Task: estimate the revM11 result for BaSiTe₃ (C2/m, monoclinic).
Answer: theoretical minimum direct band gap 6.104 eV

Task: estimate the AM05 result for ordered Ta₄Al₀.₅Ga₀.₅Ge (P422, tetragonal).
Answer: density of states N(E) averaged over approximately EF ± 0.4 eV 0.593 states/eV per atom

Task: estimate the DFT-r2SCAN result for Sc₃In₂GaN₆ (P3m1, trigonal) (+2.25% shear, axes [11̄00] and [0001]).
Answer: mean nearest-neighbor separation 2.071 Å, shortest center-to-vertex distance in the In coordination polyhedron 2.136 Å and longest In–neighbour distance in the first coordination sphere 2.189 Å

Task: estimate the r²SCAN+D3(BJ)-ATM result for CdAl₂Se₃Te (P1, triclinic).
Answer: average ε∞ 5.917 and directionally averaged long-wavelength refractive index 2.432

Q: What does DFT (LDA) give for PtCo₂Al (I4̄m2, tetragonal)?
A: The net spin moment is 0.6 μ_B/atom.

Q: What does DFT-PBEsol give for BeTe (P4₂/mnm, tetragonal) (under uniaxial strain of -2% in the [110] direction)?
A: The volume per atom is 23 A^3/atom.

Task: estimate the rev-vdW-DF2 result for Cs₃AuBr₂ (I4/mmm, tetragonal).
Answer: second-order elastic constant C13 1.87 GPa, second-order elastic constant C33 29.90 GPa, second-order elastic constant C44 2.66 GPa, Poisson's ratio (Voigt–Reuss–Hill average) 0.289, vL (polycrystal) 2.083 km s⁻¹ and speed of sound (shear waves, polycrystal) 1.135 km s⁻¹

Q: What does DFT-r2SCAN give for PbSnSeS (Pmm2, orthorhombic)?
A: The volume per atom is 27 A^3/atom.

Q: What does HISS give for GdAgO (P4/nmm, tetragonal)?
A: The compression modulus is 67 GPa.

As measured, GaN (F-43m) has a band gap of 3.3 eV (zincblende, low temperature).
Q: What does DD-r²SCANH give for zinc-blende GaN (F-43m)?
A: The theoretical VBM–CBM gap is 3.3 eV.

Task: estimate the MS-PBEl result for HfNb2MoO6 (R3) (on the lattice of HfV2MoO6).
Answer: density of states N(E) averaged over approximately EF ± 0.2 eV 0.515 states/eV per atom

Q: What does DFT-HSE06 give for HfTiCN (P2/m)?
A: The volume per atom is 11 A^3/atom.

Q: What does DFT-HSE06 give for tetragonal HfO₂ (+3.6% shear, axes [001] and [110])?
A: The mean nearest-neighbor separation is 2.058 Å, the shortest center-to-vertex distance in the O coordination polyhedron is 2.058 Å and the longest O–neighbour distance in the first coordination sphere is 2.067 Å.

Q: What does SevenNet-l3i5+D3(BJ) (machine-learned potential) give for RbLiMg₃O₄ (Cm, monoclinic) (keeping the RbLiCd₃O₄ lattice)?
A: The lowest q = 0 optical phonon frequency ν_opt (minus sign if imaginary) is 58.55 cm^-1.

Task: estimate the DFT-PBEsol result for GeNb₃C₃Sn (Amm2, orthorhombic) (remark: without LO-TO splitting).
Answer: maximum zone-center phonon frequency (no LO-TO splitting) 626 cm^-1

Task: estimate the MACE-MPA-0 (machine-learned potential) result for TiNiCu (I4mm, tetragonal).
Answer: lowest q = 0 optical phonon frequency ν_opt (minus sign if imaginary) 167.2 cm^-1

Q: What does DFT-r2SCAN give for InAl₂AsPSb (C2, monoclinic)?
A: The ΔHf is -0.4 eV per atom.

Task: estimate the PET-MAD-S 1.6 (machine-learned potential) result for MgCd₂BeTe₄ (Pm, monoclinic).
Answer: lowest q = 0 optical phonon frequency ν_opt (minus sign if imaginary) 29.55 cm^-1

Q: What does MACE-MPA-0 (machine-learned potential) give for BaAuNiGa (R3m, rhombohedral)?
A: The ΔHf is -0.4 eV per atom.

Q: What does DFT-HSE06 give for L21 MnCo₂Ge?
A: The volume per atom is 12 A^3/atom.

Task: estimate the optPBE-vdW result for CaAu₂Si₂ (I4/mmm, tetragonal) (remark: without LO-TO splitting).
Answer: maximum zone-center phonon frequency (no LO-TO splitting) 428 cm^-1

Task: estimate the DFT-r2SCAN result for YAu₂Si₂ (I4/mmm, tetragonal).
Answer: volume per atom 18 A^3/atom

Q: What does DFT-r2SCAN give for Pd₂Cu₃In₃ (P6̄2m, hexagonal) (keeping the Pd₂Au₃In₃ lattice)?
A: The theoretical VBM–CBM gap is 0.0 eV.

Q: What does DFT-HSE06 give for Rb₂WOCl₅ (I4mm, tetragonal) (under uniaxial strain of -0.75% in the [001] direction)?
A: The volume per atom is 28 A^3/atom.